Calculated properties

Within anisotropic Eliashberg theory in r²SCAN, tetragonal Th<sub>2</sub>Pb in #139 is found to have an anisotropic Eliashberg T<sub>c</sub> (r2SCAN) of 0.1 K.
Within anisotropic Eliashberg theory in r²SCAN, Li2ZnAl in F-43m is found to have an anisotropic Eliashberg T<sub>c</sub> (r2SCAN) of 0.0 K.
Sr2Rh3Pd in R-3m was studied in anisotropic Eliashberg theory in r²SCAN, where its anisotropic Eliashberg T<sub>c</sub> (r2SCAN) equals 3.1 K.
trigonal Pd<sub>2</sub>AgH<sub>2</sub> in #156 was studied in anisotropic Eliashberg theory in r²SCAN, where its anisotropic Eliashberg T<sub>c</sub> (r2SCAN) equals 0.6 K.
hexagonal HfAs in #194 was studied in anisotropic Eliashberg theory in r²SCAN, where its anisotropic Eliashberg T<sub>c</sub> (r2SCAN) equals 0.3 K.
hexagonal Hf<sub>3</sub>Ir<sub>3</sub>GeSi<sub>2</sub> in #189 was studied in anisotropic Eliashberg theory in r²SCAN, where its anisotropic Eliashberg T<sub>c</sub> (r2SCAN) equals 2.3 K.
Within anisotropic Eliashberg theory in r²SCAN, tetragonal LaAg<sub>2</sub>Si<sub>2</sub> in #139 is found to have an anisotropic Eliashberg T<sub>c</sub> (r2SCAN) of 0.0 K.
Within anisotropic Eliashberg theory in r²SCAN, tetragonal KRh<sub>2</sub>As<sub>2</sub> in #139 is found to have an anisotropic Eliashberg T<sub>c</sub> (r2SCAN) of 0.0 K.
Within anisotropic Eliashberg theory in r²SCAN, trigonal NaCaCu<sub>2</sub>P<sub>2</sub> in #164 is found to have an anisotropic Eliashberg T<sub>c</sub> (r2SCAN) of 0.0 K.
cubic Nb<sub>3</sub>Te in #223 was studied in anisotropic Eliashberg theory in r²SCAN, where its anisotropic Eliashberg T<sub>c</sub> (r2SCAN) equals 3.9 K. As measured, Nb3Te (Pm-3n) has a superconducting temperature of 2.5 K (A15).
Ra2CuCd in R3m was studied in anisotropic Eliashberg theory in r²SCAN, where its anisotropic Eliashberg T<sub>c</sub> (r2SCAN) equals 0.0 K.
Within anisotropic Eliashberg theory in r²SCAN, tetragonal Ra<sub>4</sub>Ba in #87 is found to have an anisotropic Eliashberg T<sub>c</sub> (r2SCAN) of 0.0 K.
tetragonal CaRu<sub>2</sub>P<sub>2</sub> in #139 was studied in anisotropic Eliashberg theory in r²SCAN, where its anisotropic Eliashberg T<sub>c</sub> (r2SCAN) equals 0.0 K.
tetragonal Na<sub>2</sub>PtH<sub>5</sub> in #123 was studied in anisotropic Eliashberg theory in r²SCAN, where its anisotropic Eliashberg T<sub>c</sub> (r2SCAN) equals 4.2 K.
Within anisotropic Eliashberg theory in r²SCAN, ScMoB3 in Cmcm is found to have an anisotropic Eliashberg T<sub>c</sub> (r2SCAN) of 0.2 K.
Within anisotropic Eliashberg theory in r²SCAN, trigonal YBeBr in #164 is found to have an anisotropic Eliashberg T<sub>c</sub> (r2SCAN) of 2.9 K.